Computed values

Mg₂ZnTe₃ [Cc]; r2SCAN meta-GGA; calculated density 4.30 g/cm3; signed distance to the hull of all other phases (positive above) 13 meV/atom; cohesive energy of the solid 2.83 eV atom⁻¹
ZrTi2N4 [Pnma]; HSE06 hybrid DFT; atomic volume 10.7 Å³ per atom
CsCl-type indium(II) telluride; r2SCAN+rVV10; bulk modulus 46 GPa [lab value: bulk modulus = 90.2 GPa (8-coordinate, high-pressure phase)]
LaBiAl2O6 [Imm2]; r2SCAN, for one domain at 0 K; absolute c-axis piezoelectric strain coefficient d33 10.1 pC/N
Ta₆Mo [C2/m], (101̄) slab; r2SCAN meta-GGA; surface energy per unit area 2.80 J m-2
dolomite-type SrSn(BO3)2 [R-3]; HSE06 hybrid DFT; calculated Eg (direct) 6.33 eV; bandgap calculated with spin–orbit coupling (SOC) 5.80 eV; calculated density 4.51 g/cm3; signed distance to the hull of all other phases (positive above) -15 meV/atom
rock-salt scandium monocarbide [Fm3̄m]; r2SCAN meta-GGA; bulk modulus 161 GPa
TlLaS₂ [R3̄m]; r2SCAN meta-GGA; shear elastic modulus 23 GPa; E-modulus 58 GPa
KCoO2 [P4/nmm]; r2SCAN meta-GGA; bulk modulus 75 GPa
V₈Rh [I4/mmm]; r2SCAN meta-GGA; heat of formation -0.19 eV atom⁻¹
monocalcium silicate [I4₁/a]; Boltzmann equation in r2SCAN; proportion of κL due to wave-like phonon tunnelling at 300 K (Boltzmann equation, r2SCAN) 18.44 %; average frequency-normalised phonon broadening at 300 K at the r2SCAN level 1.3 %
MgCdSe₂ [Pna2₁]; r2SCAN+rVV10; magnetization M 0.00 Bohr magnetons per atom
calcite-type gallium orthoborate; HSE06, on the structure from r2SCANh, of the electrons alone, at long wavelengths; n (HSE06) 1.831; HSE06-calculated refractive-index anisotropy Δn 0.088
AuCrO₄ [P1̄], temperature: 300, grain: 20; Boltzmann equation in PET-OMat, on a structure that the potential relaxed and DFT didn't (remark: without scattering by spins); b-axis lattice thermal conductivity at 300 K (machine-learned interatomic potential, phonon BTE) 7.00 W/m·K; lattice contribution to the c-axis thermal conductivity at 300 K from Boltzmann transport theory with a machine learning potential (MLP) 5.94 W/m·K; orientationally averaged lattice thermal conductivity κ_lat with grain-boundary scattering (d = 20 nm, T = 300 K, ML potential, BTE) 2.43 W/m·K
pyrochlore lutetium stannate; r2SCAN meta-GGA; heat of formation -2.79 eV atom⁻¹
BaSrO2 [R-3m]; an optimally tuned hybrid with spin-orbit coupling; calculated band-gap energy 4.75 eV
Si₂Se [Cmcm]; B3LYP; calculated band-gap energy 1.31 eV
Sr₃Ta₂O₈ [R3̄m]; r2SCANh; optical permittivity ε_opt 3.24; frequency of the lowest Γ-point optical mode -100 cm^-1; top of the phonon spectrum at Γ with the LO–TO correction applied 929 cm^-1
Y₄Ni₃Zn [Pmm2]; r2SCAN meta-GGA; calculated density 5.96 g/cm3; signed distance to the hull of all other phases (positive above) 16 meV/atom; cohesive energy of the solid 4.35 eV atom⁻¹; electronic DOS g(EF) 0.68 per eV per atom
DyZr₃Ir₂ [Pmc2₁]; r2SCAN+DMFT at 600 K with a fixed double counting; relative change in ρ at one-tenth of the assumed scattering rate 87 %
MgMnFeTaO₆ [R3]; Meep, on r2SCAN+U with the gap of HSE06; 365 nm extinction ratio as a wire-grid polarizer 4.3 dB; WGP transmittance at 365 nm 82 %
Ta₄Co₂C [Fd3̄m]; r2SCAN meta-GGA; heat of formation -0.39 eV atom⁻¹
barium metatantalate [P3̄1m]; r2SCAN meta-GGA; lattice thermal conductivity along the most conductive direction at 300 K (BTE, r2SCAN) 3.91 W/m·K
A15 Nb3Ge [Pm-3n]; r2SCAN meta-GGA; heat of formation -0.33 eV atom⁻¹